{"formula": "B1 MgO", "case": "(1 1 0) slab, 7.5 Å thin film", "xc": "DFT (PBE)", "ionization energy [eV]": 4.6, "lab value": "MgO (Fm-3m): ionisation energy = 6.7 eV (MIES)"}
{"formula": "CsRbSnBr6", "sg": "F-43m", "case": "(110) surface, 15.7 Å film", "xc": "DFT (PBE)", "ionization energy [eV]": 6.6}
{"formula": "cassiterite (SnO2)", "case": "(1 0 0) slab, 11.9 Å thin film", "xc": "DFT (PBEsol)", "ionization energy [eV]": 8.0, "lab value": "SnO2 (P42/mnm): ionisation energy = 7.9 eV (valence band maximum relative to vacuum)"}
{"formula": "InOBr", "sg": "Pmmn", "case": "two-dimensional crystal, 2-layer-thick film", "xc": "rev-vdW-DF2", "ionization energy [eV]": 7.3}
{"formula": "SnO", "sg": "Pmn21", "case": "two-dimensional crystal, 4-layer-thick film", "xc": "DFT-LDA", "ionization energy [eV]": 5.2, "lab value": "SnO (P4/nmm): ionisation energy = 4.65 eV (film, p-type, measured in air, photoelectron spectroscopy in air)"}
{"formula": "BiSbSeTe2", "case": "neutral Te monovacancy (site 4 of 4) in a sheet, 20-atom host supercell", "xc": "r2SCAN+D3(BJ)", "remark": "doubtful", "ionization energy [eV]": 4.9}
{"formula": "Sb2SeTe2", "sg": "Cm", "case": "(010) surface, 8.4 Å film", "xc": "HSE06 hybrid DFT", "ionization energy [eV]": 5.3}
{"formula": "SnGeO4", "sg": "P21/c", "case": "(0 1 0) slab, 9.3 Å thin film", "xc": "DFT (PBEsol)", "ionization energy [eV]": 8.1}